First-principles data

Si: the Si(001) surface with 1 B and 4 Cl added, structure 45ae51 was studied in PBEsol, where its energy relative to the starting structure equals -0.29 eV.